First-principles data

| compound | space group | case | method | remark | result |
|---|---|---|---|---|---|
| monoclinic HfO2 | P21/c | Sr on Hf's site next to W on Hf's site, charge 0 | r2SCAN | such values missed their lab check | defect-induced change in the 1s binding energy of one oxygen atom 1.3 Å from the center of the defect (initial-state model, relative to the perfect crystal) 0.63 eV; defect-induced change in the 1s binding energy of one oxygen atom 1.4 Å from the center of the defect (initial-state model, relative to the perfect crystal) 1.12 eV; defect-induced change in the 1s binding energy of one oxygen atom 2.4 Å from the center of the defect (initial-state model, relative to the perfect crystal) 1.23 eV; initial-state O 1s ΔBE referenced to the defect-free host (1 atom, distance to defect center 2.7 Å, algebraic minimum over 2 nonequivalent sites at that distance) -0.75 eV; initial-state O 1s core-level binding energy shift relative to the pristine crystal for an atom 2.7 Å from the defect center (higher value of 2 inequivalent site types at that distance) 0.12 eV; defect-induced change in the 1s binding energy of one oxygen atom 2.8 Å from the center of the defect (initial-state model, relative to the perfect crystal) -0.30 eV |
| ordered Hf0.5Zr0.5O2 | Pc, #7 | Pt-for-Hf substitution, polar orthorhombic phase, alternating Hf/Zr (001) layers, charge state -4 | r2SCAN | such values missed their lab check | defect-induced change in the 1s binding energy of one oxygen atom 3.1 Å from the center of the defect (initial-state model, relative to the perfect crystal) -1.01 eV; defect-induced change in the 1s binding energy of one oxygen atom 3.2 Å from the center of the defect (initial-state model, relative to the perfect crystal) -0.49 eV; defect-induced change in the 1s binding energy of one oxygen atom 3.5 Å from the center of the defect (initial-state model, relative to the perfect crystal) -0.51 eV; defect-induced change in the 1s binding energy of one oxygen atom 3.6 Å from the center of the defect (initial-state model, relative to the perfect crystal) -0.53 eV; defect-induced change in the 1s binding energy of one oxygen atom 3.7 Å from the center of the defect (initial-state model, relative to the perfect crystal) -0.73 eV |